Crystal & Symmetry & System & Functional & Remark & Defect formation energy [eV] \\
\hline
Ga4Al3As7 & C2 & neutral Al vacancy (site 1 of 2), 28-atom cell, from the pure elements & MACE-MPA-0+D3(BJ) (machine-learned potential) & - & 3.0 \\
cadmium zinc sulfide (Cd$_{3}$ZnS$_{4}$) & Cc, #9 & neutral vacant S site ($\mathrm{Va_{S}}$) (site 2 of 4), vs. pure elements, 32 atoms/cell & MACE-MPA-0 (machine-learned potential) & - & 2.6 \\
Ga$_{4}$AsSb$_{3}$ & Cm, #8 & neutral vacant Ga site ($\mathrm{Va_{Ga}}$) (site 3 of 6), vs. pure elements, 32 atoms/cell & r2SCAN & - & 2.4 \\
gallium aluminum arsenide (GaAlAs$_{2}$) & P1, #1 & neutral vacant Al site ($\mathrm{Va_{Al}}$) (site 1 of 3), vs. pure elements, 24 atoms/cell & r2SCAN & doubtful & 4.1 \\
titanium vanadium oxide (TiVO$_{4}$) & Pmc2$_{1}$, #26 & neutral vacant vanadium site ($\mathrm{Va_{V}}$), vs. pure elements, 24 atoms/cell & LDA & doubtful: it includes the strain energy of another functional's geometry & 6.6 \\
Ga8P7As & Fmm2 & neutral P vacancy (site 2 of 3), 32-atom cell, from the pure elements & LDA & doubtful: it includes the strain energy of another functional's geometry & 3.6 \\
iron zirconium arsenide (FeZrAs$_{2}$) & P4/nmm, #129 & neutral As self-interstitial ($\mathrm{As_{i}}$), vs. pure elements, 32 atoms/cell & vdW-DF-cx & doubtful: it includes the strain energy of another functional's geometry & 4.7 \\
Pb$_{7}$S$_{5}$Se$_{2}$ & I4/mmm, #139 & neutral Pb antisite on the Se site ($\mathrm{Pb_{Se}}$), vs. pure elements, 28 atoms/cell & LDA & - & 1.9 \\